First-principles data

transition-state theory on r2SCAN+rVV10 with PBEsol's prefactor run on single Pt adatom atop a coherently strained Ag monolayer on Pt(111) (remark: not checked against measurements; the slab's magnetism may be an artefact; the added element's arrangement is assumed; only a scale, as the barrier is under 3 kT) finished: per-path rate constant for hopping in the lowest-barrier direction at 100 °C = 1.2e+11 s⁻¹, per-path rate constant for hopping in the lowest-barrier direction at 250 °C = 2.6e+11 s⁻¹, per-path rate constant for hopping in the lowest-barrier direction at 400 °C = 4e+11 s⁻¹
LDA on rescaled PBEsol geometries run on Al3Sc, (332) surface, L12 structure, unreconstructed, vicinal to (111), second lowest-energy edge termination in PBEsol at midway chemical potentials, whose least coordinated atom is Sc with 7 neighbours, with 0.33 more Sc atoms per period than the crystal and its terraces would have (remark: not checked against measurements) finished: work function = 4.26 eV